Crystal & Symmetry & Case & Functional & Work function φ [eV] \\
\hline
Ni$_2$Th & Cmmm, orthorhombic & (021) face, no spin & DFT-r2SCAN & 3.22 \\
MoVTa & Imma, orthorhombic & (121) face & DFT-r2SCAN & 4.12 \\
Co$_2$Fe$_7$ & P$\bar{3}$m1, trigonal & (01$\bar{1}$3) face & DFT-r2SCAN & 4.90 \\
hexagonal Mn5Si3 & P63/mcm & (0001) surface & DFT-r2SCAN & 3.46 \\
ZnCo$_8$ & I4/mmm, tetragonal & (301) face & DFT-r2SCAN & 4.98 \\
beta-AuTi$_3$ & - & (210) face & DFT-PBEsol & 3.98 \\
AlVMn$_2$ & Fm$\bar{3}$m, cubic & (210) face & DFT-r2SCAN & 4.03 \\
D019 PtCo$_3$ & - & (0001) face & DFT-r2SCAN & 4.91 \\
Al$_3$Mn & I4/mmm, tetragonal & (111) face & DFT-r2SCAN & 4.25 \\
Sn$_6$Fe$_6$Lu & P6/mmm, hexagonal & (0001) face & DFT-r2SCAN & 4.75 \\
BeTa$_2$Si & P2$_1$/m, monoclinic & (10$\bar{1}$) face & DFT-r2SCAN & 4.70 \\
CoNb$_4$Si & P4/mcc, tetragonal & (332) face, no spin & DFT-r2SCAN & 4.24 \\
CuSc$_2$Si$_2$ & P4/mbm, tetragonal & (100) face & DFT-r2SCAN & 3.86 \\
CrGe & P2$_1$3, cubic & (210) face & DFT-r2SCAN & 4.54 \\
Cu$_3$SiTe$_4$ & I$\bar{4}$2m, tetragonal & (001) face & r2SCAN+rVV10 & 5.14 \\
GaCo$_2$Fe$_8$ & C2/m, monoclinic & (010) face & DFT-r2SCAN & 3.83 \\
Al$_2$CoFe$_2$B$_2$ & Cmmm, orthorhombic & (111) face & DFT-r2SCAN & 4.93 \\
TmNiSn & Pnma & (201) surface, no spin & r2SCAN+rVV10 & 3.79 \\
Ga$_3$Co$_2$ & P$\bar{3}$m1, trigonal & (11$\bar{2}$0) face & DFT-r2SCAN & 4.53 \\
AuBa & Pnma, orthorhombic & (001) face & DFT-r2SCAN & 2.27 \\
AlCuFe & P4/nmm, tetragonal & (102) face & DFT-r2SCAN & 4.39 \\
Bi$_2$Mg$_2$La & P$\bar{3}$m1, trigonal & (11$\bar{2}$1) face & DFT-r2SCAN & 3.54 \\
GaFeMn & P6$_3$/mmc, hexagonal & (10$\bar{1}$1) face & DFT-r2SCAN & 4.15 \\
ThCr2Si2-type Co$_2$LaSi$_2$ & - & (001) face & DFT-r2SCAN & 1.76 \\
RhTi$_5$ & Cmcm, orthorhombic & (110) face & DFT-r2SCAN & 3.84 \\
W$_7$Ti & P4/mmm, tetragonal & (312) face & DFT-r2SCAN & 4.18 \\
TaGe & Pnma, orthorhombic & (001) face & DFT-r2SCAN & 4.27 \\
Heusler AlTiCo$_2$ & - & (210) face & DFT-r2SCAN & 4.09 \\
Mn3Fe & Immm & (010) surface & DFT-r2SCAN & 4.46 \\
Sc2Rh3Au3 & Pmmm & (101) surface & DFT-r2SCAN & 4.35 \\
RuLa$_2$N$_3$ & Immm, orthorhombic & (001) face & DFT-r2SCAN & 2.48 \\
A15 Nb$_3$Ge & - & (221) face & DFT-r2SCAN & 3.81 \\